B3LYP-D4/C-PCM gives TS2 for Si–N bond cleavage in Si(NH2)3–NH2 (silicon nitride cluster model) by HF2⁻ in water (no further explicit waters, etchant at 1 mol/L, associative path; at this point: Si-N breaks) a Si-N bond distance (bond to the leaving group) of 2.664 angstrom and an abs(ν_imag) of 121 1/cm. B3LYP-D4/C-PCM gives TS2 for Si–N bond cleavage in Si(NHSiH3)2(NH2)–NHSiH3 (silicon nitride cluster model) by H2PO4⁻ in water (3 further explicit waters, etchant at 1 mol/L, associative path; at this point: H transfer) a Si-N bond distance (bond to the leaving group) of 1.829 angstrom and an abs(ν_imag) of 1017 1/cm. B3LYP-D4/C-PCM gives the second intermediate formed during Si–N scission of the Si3N4 model cluster Si(NH2)3-NH2 by OH⁻ in water (4 further explicit waters, etchant at 1 mol/L, associative path; at this point: adduct) a Si-N bond distance (bond to the leaving group) of 2.055 angstrom, a Si–O distance to the incoming group of 1.753 angstrom and an angle subtended at the central atom by the added group and the leaving group of 177 °. B3LYP-D4/C-PCM gives the fifth transition state in the aqueous cleavage of the Si-N bond of Si(OSiH3)2(NH2)-NHSiH3 (a cluster model of silicon oxynitride) by water (helped by NH3) (3 further explicit waters, etchant at 1 mol/L, associative path; at this point: Si-N breaks) a Si-N bond distance (bond to the leaving group) of 2.304 angstrom and an abs(ν_imag) of 98 1/cm. B3LYP-D4/C-PCM gives the third intermediate in the aqueous cleavage of the Si-N bond of Si(NHSiH3)(NH2)2-NHSiH3 (a cluster model of silicon nitride) by water (helped by NH3) (3 further explicit waters, etchant at 1 mol/L, associative path; at this point: adduct) a Si-N bond distance (bond to the leaving group) of 2.036 angstrom, a Si–O distance to the incoming group of 1.604 angstrom and an angle subtended at the central atom by the added group and the leaving group of 92 °. B3LYP-D4/C-PCM gives the second transition state in the aqueous cleavage of the Si-N bond of Si(OSi(OH)3)(OH)2-NHSiH3 (a cluster model of nitride with silica on it) by OH⁻ with N(CH3)4⁺ (3 further explicit waters, etchant at 1 mol/L, its parts already together, associative path; at this point: H transfer) a Si-N bond distance (bond to the leaving group) of 1.916 angstrom and an abs(ν_imag) of 810 1/cm. B3LYP-D4/C-PCM gives the second transition state in the aqueous cleavage of the Si-N bond of Si(CH3)3-NHSiH3 (a cluster model of SiCN) by F⁻ with NH4⁺ (3 further explicit waters, etchant at 1 mol/L, its parts already together, associative path; at this point: Si-N breaks) a Si-N bond distance (bond to the leaving group) of 2.881 angstrom and an abs(ν_imag) of 66 1/cm. ωB97X-D3(BJ) gives the product complex of the gas-phase ligand exchange Ta((CH3)3CN)(N(CH3)2)3 + SiH2I2 → Ta((CH3)3CN)(N(CH3)2)2I + SiH2IN(CH3)2 (calculated as a singlet) a d(Si–N) for the bond formed by the reaction of 1.82 angstrom and a silicon-nitrogen bond order from Mayer analysis for the bond that the reaction forms of 0.82.